Simulation summary

crystal & case & theory & remark & result \\
\hline
*ZrI4 + *H → *ZrI3 + *HI on ZrAl3(110) (D0₂₃, Al-terminated) & - & RPBE//rev-vdW-DF2 & this method puts whole depositions too far uphill & ΔE of reaction with adsorbates at infinite separation 1.67 eV \\
CH2C(CH)O* → CHC(CH)O* + H* on Al/Ru-terminated RuAl(110) & - & RPBE//rev-vdW-DF2 & not checked against measurements & ΔE of reaction with adsorbates at infinite separation 0.29 eV \\
the reaction SiH2I2* → SiHI2* + H* on Ni-terminated δ-Ni2Si(100) (axes b < a < c) precovered with 2.9 PF3 per nm² & 1.05 nm² cell & RPBE//rev-vdW-DF2 & not checked against measurements; the layer rearranges into a higher form than its reference, and a lower one may exist; a pose with a barely broken bond is lower; an adsorbate has partly split; an adsorbed state may be short-lived; it may split as it lands & ΔE of reaction with adsorbates at infinite separation -0.35 eV \\
the reaction Ir(CH2CHCH2)(CO)3* + O* → Ir(CO)3* + CH2CH(CH2)O* on Ir(100) & - & optB88-vdW//rev-vdW-DF2 & this method puts whole depositions too far uphill & ΔE of reaction with adsorbates at infinite separation -0.24 eV \\
β-Si3N4(0001) with 6.0 NH2 and 6.0 NH per nm² & reaction N-H* + N-Zr(NMe2)3* → (N)2Zr(NMe2)2* + HNMe2 (later ligand exchange; following N-H* + Zr(NMe2)4 → N-Zr(NMe2)3* + HNMe2; the grafted Zr is bonded to one NH and one NH2 of the surface), 1.50 nm² cell & RPBE//r2SCAN+rVV10 & not checked against measurements; may be largely strain & E(separated products) − E(initial state) -0.18 eV; surface reaction energy before desorption of the gaseous product 0.09 eV; ΔE_des (gaseous product) -0.27 eV \\
Si(110) surface with each topmost Si atom bonded to one H atom & etch step (*Si)(*SiH)2Si(OH) + H2O2(g) → (*Si)(*SiH)Si(OH)2 + *SiH(OH) (H2O2 breaking the Si-Si chain bond), 1.25 nm² cell & RPBE//r2SCAN+rVV10 & not checked against measurements & reaction energy from separated reactants to product -2.97 eV \\
Ge(100)-(2×1), with one F on each dimer atom & etch step (*Ge)2GeF2 + Br(g) → (*Ge)GeBrF2 + *Ge• (Br• breaking the Ge-Ge back bond; once the site has reacted with 1 F2), 1.28 nm² cell & HSE06-D3(BJ)//r2SCAN+rVV10 & not checked against measurements; a structure isn't fully relaxed; its electronic state is in doubt; without the halogen atom's spin-orbit coupling & reaction energy from the separated reactants to the product -1.20 eV \\
otherwise clean Ge(111)-2×2 with adatoms & reaction H* + H* → H2(g) (recombinative desorption) at an adatom and the nearest rest atom (Ge-H and Sn-H), 1.66 nm² cell & rev-vdW-DF2//r2SCAN+rVV10 & not checked against measurements & net reaction energy to the desorbed, separated products -0.22 eV; surface reaction energy excluding product desorption -0.24 eV; energy required to desorb the gaseous product 0.02 eV \\
hydrogen loss from adsorbed SiH3Cl (SiH3Cl* → SiH2Cl* + H*) on the Si-terminated C54-TiSi2(111) slab carrying 1.7 preadsorbed C6H6/nm² & 1.82 nm² cell & RPBE//rev-vdW-DF2 & not checked against measurements; a pose with a barely broken bond is lower; an adsorbed state may be short-lived & ΔE of reaction with adsorbates at infinite separation -0.53 eV \\
hydroxylated rutile SnO2(110) with 4.7 terminal and 4.7 bridging OH groups per nm² & reaction O-H* + WF6 → O-WF5* + HF (first ligand exchange), 1.29 nm² cell & rev-vdW-DF2//r2SCAN+rVV10 & not checked against measurements; sensitive to the slab's thickness & energy of the separated products relative to the separated reactants 0.10 eV; overall reaction energy at the best site found, separated reactants to separated products -0.26 eV; ΔE_rxn from the separated reactants to the adsorbed products, prior to desorption -0.48 eV; energy required to desorb the gaseous product 0.58 eV \\
reaction Al(CH3CH(CH2)CH3)3* + CuI* → Al(CH3CH(CH2)CH3)3I* + Cu* on Al/Cu-terminated θ-CuAl2(101) & - & optB88-vdW//rev-vdW-DF2 & this method puts whole depositions too far uphill & ΔE of reaction with adsorbates at infinite separation 0.12 eV \\
CH3CH2OH* dissociating to CH3CHOH* + H* on Rh(111) at 2.5 Me-amd/nm² & 1.57 nm² cell, Me-amd: N,N'-dimethylacetamidinate & optB88-vdW//rev-vdW-DF2 & not checked against measurements & ΔE of reaction with adsorbates at infinite separation 0.10 eV \\
reaction HI* → H* + I* on Ru(0001) precovered with 1.9 (EtCp) per nm² & 1.59 nm² cell & r2SCAN+rVV10//rev-vdW-DF2 & not checked against measurements & ΔE of reaction with adsorbates at infinite separation -2.61 eV \\
ScBr2* + H* ⟶ ScBr* + HBr* on the mixed Sc-Si termination of ScSi(010) with axes c < a < b & - & r2SCAN+rVV10//rev-vdW-DF2 & this method puts whole depositions too far uphill & ΔE of reaction with adsorbates at infinite separation 3.58 eV \\
H-terminated diamond(100)-(2×1) with one H per dimer atom & etch step (*C)2(*CH)CH + Cl2(g) → (*C)2CHCl + *CHCl (Cl2 breaking the C-C dimer bond), 1.01 nm² cell & rev-vdW-DF2//r2SCAN+rVV10 & not checked against measurements & reaction energy from the separated reactants to the product 1.89 eV; reaction energy ΔE = E(product) − E(separated reactants), most favorable site found 1.19 eV \\
*C2H2 → *CHC + *H on NiAl(100) (Al-terminated) & - & RPBE//rev-vdW-DF2 & not checked against measurements & ΔE of reaction with adsorbates at infinite separation 0.64 eV \\
Ge-terminated Si(001)-(2×1), clean apart from the reaction site, with Ge as the top atomic layer & reaction B(C2H5)2* → BC2H5* + H* + C2H4(g) (β-hydride elimination; the group's β H atom goes to a surface Ge atom that is three or more bonds from its site) at the two atoms of one dimer (Ge-B(C2H5)2 and Ge-H), 2.36 nm² cell & RPBE//r2SCAN+rVV10 & not checked against measurements & net reaction energy to the desorbed, separated products 2.10 eV \\
*HCHO → *CH2 + *O on CO*-precovered Mo(110), 12.5 CO* nm⁻² & 1.12 nm² cell & r2SCAN+rVV10//rev-vdW-DF2 & not checked against measurements & ΔE of reaction with adsorbates at infinite separation -1.66 eV \\
reaction CH3C(CH2)CH2* → CH2CCH2* + CH3* on Al/Cu-terminated η2-CuAl(001) (axes b < c < a) & - & RPBE//rev-vdW-DF2 & not checked against measurements & ΔE of reaction with adsorbates at infinite separation -0.04 eV \\
CuCl (110) & ligand transfer Cl* + Zn(CH3)2 → CH3* + ZnCl(CH3), which hands CH3 to a top Cu atom (originally bonded to 3 Cl), 1.60 nm² cell & RPBE//r2SCAN+rVV10 & not checked against measurements; the product has a lower form; the whole slab distorted, so it may not be the real surface & ΔE (separated reactants → separated products) 0.36 eV; E_des(product) -0.06 eV \\
hydroxylated monoclinic HfO2(-111), with 2.3 terminal OH and 2.3 bridging OH per nm² & reaction O-H* + O-GaMe2* → (O)2GaMe* + CH4 (later ligand exchange; following O-H* + GaMe3 → O-GaMe2* + CH4; the grafted Ga is bonded to one O and one OH of the surface), 1.31 nm² cell & RPBE//r2SCAN+rVV10 & not checked against measurements & E(separated products) − E(initial state) 0.01 eV; surface reaction energy before desorption of the gaseous product 0.14 eV; ΔE_des (gaseous product) -0.13 eV \\
clean anatase TiO2(101) surface & reaction SiH3* → SiH2* + H* (further dissociation; following SiH3(NiPr2) → SiH3* + NiPr2*; the grafted Si is bonded to one O of the surface), 1.16 nm² cell & ωB97M-V//r2SCAN+rVV10 & not checked against measurements & reaction energy (ΔE_rxn) 0.85 eV; reaction energy to the product, at the best site found -0.05 eV \\
reaction Si2H6* → 2 SiH3* on Ni/Si-terminated NiSi(111) precovered with 1.9 acac per nm² & 1.54 nm² cell, acac: acetylacetonate & rev-vdW-DF2 & not checked against measurements & ΔE of reaction with adsorbates at infinite separation -1.16 eV \\
borosilicate glass (Si30B8O72 model, Si:B = 15:4) & reaction Si-O + HCl → Si-Cl + H-O of one molecule with one Si-O bond, at one 1.63 Å bond picked for a low product, with the attacked Si bonded to 4 O, and the leaving O to 1 B and 1 Si at an angle of 137° to the bond & r2SCAN+rVV10 & this method missed its lab check on reaction energies; the glass is a bond-switching model & energy of the product minus that of the free molecule plus the empty glass -0.38 eV \\